First-principles data

Q: What does PBEsol on r2SCAN+rVV10 geometries give for a shorted capacitor of wurtzite Al0.67Sc0.33N (0001) on Pt(111) and under Pd(111) (8 cation planes thick, ordered alloy with zigzag chains of the rarer cation, fcc Pt and fcc Pd strained to fit the film, abrupt single-domain model, at the bottom electrode) (remark: the same calculation in r2SCAN+rVV10 missed its lab check; includes any change in the interface's bonding)?
A: The change in the electron barrier on polarization switching (pointing away from the electrode minus toward it) is -0.31 eV.